With r²SCAN+D3(BJ), we obtain for Ba3SiO5 (I4/mcm) a static relative permittivity of 20.8.

Calculations on Bi2ScO4F (C2/m) with r2SCAN yield a static relative permittivity of 52.5.

Calculations on pentalithium aluminate (P2/m) with PBEsol yield a static relative permittivity of 11.8.

With r2SCAN, we obtain for rubidium tellurate (I4/mmm) (remark: doubtful: two programs disagree under PBEsol) a static relative permittivity of 14.4.